DFT results

With DFT (r2SCAN), we obtain for a (103)-oriented surface of RhMg2 (I4/mmm) (outermost layer Mg, subsurface Rh) a work function Φ of 3.70 eV.

With DFT (r2SCAN), we obtain for a (001)-oriented surface of tetragonal spinel Cr2CuO4 (outermost layer Cr2O4, subsurface Cu) a work function Φ of 5.21 eV.